At the DFT (PBEsol) level, Ge1 Sn1 (100) (No. 51) (H-capped slab of thickness 6.5 Å) shows a distance between the slab's top and bottom atomic planes, not counting H of 4.333 Å and a smallest separation between two non-hydrogen atoms of 2.443 Å.
According to DFT (PBEsol), zinc-blende SiSn (110) (H-capped slab of thickness 10.6 Å) has a distance between the slab's top and bottom atomic planes, not counting H of 8.422 Å and a smallest separation between two non-hydrogen atoms of 2.577 Å.
At the DFT (PBE) level, Ge2 Sn1 (11-20) (No. 156) (H-capped slab of thickness 6.4 Å) shows a distance between the slab's top and bottom atomic planes, not counting H of 4.359 Å and a smallest separation between two non-hydrogen atoms of 2.476 Å.
According to DFT (PBEsol), the (111) face of cubic diamond (C) (H-capped slab of thickness 6.2 Å) has a distance between the slab's top and bottom atomic planes, not counting H of 4.577 Å and a smallest separation between two non-hydrogen atoms of 1.531 Å.
According to DFT (PBE), Ge (110) (H-capped slab of thickness 4.1 Å) has a distance between the slab's top and bottom atomic planes, not counting H of 1.945 Å and a smallest separation between two non-hydrogen atoms of 2.454 Å.
According to r2SCAN meta-GGA, Ge3 Si2 Sn1 (010) (No. 44) (H-capped slab of thickness 18.2 Å) has a distance between the slab's top and bottom atomic planes, not counting H of 16.36 Å and a smallest separation between two non-hydrogen atoms of 2.384 Å.
According to DFT (PBEsol), 2H-Si (11-20) (H-capped slab of thickness 9.6 Å) has a distance between the slab's top and bottom atomic planes, not counting H of 7.620 Å and a smallest separation between two non-hydrogen atoms of 2.343 Å.
According to DFT (PBE), Ge6 Si1 (001) (No. 12) (H-capped slab of thickness 9.2 Å) has a distance between the slab's top and bottom atomic planes, not counting H of 8.084 Å and a smallest separation between two non-hydrogen atoms of 2.411 Å.